Simulation summary

Task: estimate the r2SCAN-L result for TaNbPt4 (Cmmm) (remark: doubtful: it includes the strain energy of another functional's geometry).
Answer: mixing energy relative to TaPt2 and NbPt2 in the I4/mmm structure -0.073 meV/atom